DFT results

| Compound | Space group | Case | Functional | Remark | Result | expt. |
|---|---|---|---|---|---|---|
| TiNi7 | P-6m2 | on the lattice of VNi7 | r2SCAN | doubtful | elastic constant C13 171.6 GPa; elastic constant C33 402.0 GPa; elastic constant C44 69.91 GPa; isotropic Poisson ratio (VRH) 0.350; polycrystalline longitudinal sound velocity 6.277 km s⁻¹; transverse sound velocity v_t of the polycrystalline aggregate 3.016 km s⁻¹ | - |
| silver gold sulfide AgAuS₂ | C2/m | - | r2SCAN+rVV10 | - | reflectivity R(λ = 589 nm) 43.97 %; refractive index at a wavelength of 589 nm 2.941; imaginary part of the refractive index at 589 nm 2.337; refractive index at a wavelength of 193 nm 1.899; imaginary part of the refractive index at 193 nm 2.051 | - |
| zinc copper gallium selenide Zn₂CuGaSe₄ | Amm2 | - | vdW-DF-C09 | - | mean atomic volume 22.9 Å^3/atom | - |
| molybdenum gallium carbide Mo₂GaC | R3m | - | BLYP | doubtful: it includes the strain energy of another functional's geometry | formation enthalpy -0.08 eV/atom | - |
| CrPtGa | P3m1 | - | rMGGAC | - | near-Fermi-level density of states (DOS, window half-width ≈ 0.2 eV) 0.363 states/eV per atom; spin polarization near E_F 38.13 %; largest single-site spin moment (m_max) 3.806 μ_B | - |
| Pd-Ag-Zn-Cd compound PdAgZnCd | F4̄3m | - | PET-OMat-S (machine-learned potential) | - | mean atomic volume 17.0 Å^3/atom | - |
| CmSi₂ | I4₁/amd | - | HSE06 | doubtful: it relaxed to a cell whose proportions differ from the given one's by over 8% | calculated band gap E_g 0.00 eV | - |
| lanthanum indium sulfide LaInS₂ | R3̄m | -1.5% equibiaxial strain in (0001) | PET-OMat-S (machine-learned potential) | - | mean atomic volume 28.7 Å^3/atom | - |
| cobalt phosphosulfide | P2₁/c | - | r2SCAN | - | directional harmonic mean hole mass ⟨1/m_h*⟩⁻¹ 0.335 m_0; median photon energy of the optical transitions 3.360 eV; energy difference ΔE with respect to the Pca21 phase -2.72 meV atom⁻¹ | - |
| calcium thiosilicate | P2₁/m | - | M06 | - | calculated band gap E_g 4.48 eV | - |
| Pd-Ni compound PdNi₇ | P6̄m2 | - | HSE06 | doubtful: the cell isn't fully relaxed | near-Fermi-level density of states (DOS, window half-width ≈ 0.2 eV) 0.266 states/eV per atom; spin polarization near E_F -21.39 %; largest single-site spin moment (m_max) 1.030 μ_B | - |
| HgZn₃S₃Se | Amm2 | - | Stillinger-Weber (force field) | - | shear modulus (VRH average) 31.36 GPa; Young's modulus (Voigt–Reuss–Hill average) 83.84 GPa; isotropic Poisson ratio (VRH) 0.337; polycrystalline longitudinal sound velocity 4.846 km s⁻¹; transverse sound velocity v_t of the polycrystalline aggregate 2.405 km s⁻¹; θ_D from elastic constants 287.2 K | - |
| EuCo4As3 | P4/mmm | on the lattice of EuCo4P3 | HSE06 | - | near-Fermi-level density of states (DOS, window half-width ≈ 0.2 eV) 0.267 states/eV per atom; spin polarization near E_F -0.52 %; largest single-site spin moment (m_max) 6.873 μ_B | - |
| B₇N₄P₃ | I4̄m2 | - | r2SCAN | - | mean atomic volume 8.1 Å^3/atom | - |
| Ta-Nb-Ru compound Ta₃Nb₄Ru₆ | R3̄m | - | r2SCAN | - | near-Fermi-level density of states (DOS, window half-width ≈ 0.4 eV) 0.970 states/eV per atom | - |
| YIrIn | C2/m | - | r2SCAN+rVV10 | - | near-Fermi-level density of states (DOS, window half-width ≈ 0.2 eV) 0.464 states/eV per atom | - |
| cadmium mercury lead selenide CdHg₃PbSe₅ | Imm2 | - | PET-MAD-S 1.6 (machine-learned potential) | without LO-TO splitting | highest optical phonon frequency at Γ 173 cm^-1 | - |
| cesium indium copper selenide CsInCuSe₂ | Cmme | - | MACE-MPA-0 (machine-learned potential) | doubtful: it relaxed to a cell whose proportions differ from the given one's by over 8% | mean atomic volume 33.4 Å^3/atom | - |
| barium scandium silver selenide BaScAgSe₃ | P2₁/m | -0.8% equibiaxial strain in (001) | r2SCAN | - | m_e* 0.54 m_0 | - |
| MgGeAl₂In₂O₈ | Cm | - | r2SCAN | - | lattice parameter a 9.799 Å; unit-cell parameter b 6.292 Å; lattice parameter c 6.072 Å; calculated density 5.285 g cm⁻³; mean nearest-neighbour (NN) spacing 1.905 Å; conventional unit cell angle β 121.4 deg | - |
| Mn-Cu-Mg compound Mn₃Cu₂Mg₃ | Immm | - | r2SCAN | - | calculated density 4.663 g cm⁻³; mean nearest-neighbour (NN) spacing 2.698 Å; lattice parameter a 4.193 Å; unit-cell parameter b 4.210 Å; lattice parameter c 14.72 Å; average Mg-site bond length (12 nearest neighbors) 2.895 Å | - |
| Ta-W-V compound Ta₅WV₄ | P4/mmm | - | r2SCAN+rVV10 | - | near-Fermi-level density of states (DOS, window half-width ≈ 0.2 eV) 1.440 states/eV per atom | - |
| MnPbZnMgO₆ | R3 | - | PET-OMat-S (machine-learned potential) | - | mean atomic volume 11.4 Å^3/atom | - |
| ZrBa₂GeO₆ | P4/mmm | - | MS1 | - | formation enthalpy -2.87 eV/atom | - |
| Ag₃GeS₄ | Pmn2₁ | - | LDA | - | near-Fermi-level density of states (DOS, window half-width ≈ 0.4 eV) 0.595 states/eV per atom | - |
| Cu3SbS4 | P-43m | P-42m order | HSE06 | doubtful: a label or description may not fit the structure that was computed | calculated band gap E_g 0.00 eV | Cu3SbS4 (famatinite, I-42m): band gap = 0.74 eV (298 K) |
| Ru-Au compound Ru₅Au | P4/mmm | using the Pt₅Au cell parameters | HSE06 | - | bulk modulus B 131 GPa | - |
| Ti-Cu-Ni compound Ti₂Cu₃Ni | Cmmm | - | PBEsol | - | lowest optical-branch frequency at the BZ center (negative for an imaginary mode) 77.64 cm^-1 | - |
| lead calcium tin oxide PbCaSn₂O₆ | P4/mmm | - | r2SCAN | - | mean atomic volume 13.3 Å^3/atom | - |
| PtSn₃S₆Se₂ | P3m1 | - | HSE06+D3(BJ) | - | calculated min. direct gap 2.184 eV | - |
| AgInS2O8 | C2/m | - | HSE06+BSE | - | binding energy of the lowest zero-momentum exciton 1.405 eV; reflectivity R(λ = 589 nm) 7.212 %; refractive index at a wavelength of 589 nm 1.734 | - |
| C26H17I2NO4 | P-1 | - | HSE06+D3(BJ) | doubtful: it includes the strain energy of another functional's geometry | formation enthalpy -0.13 eV/atom | - |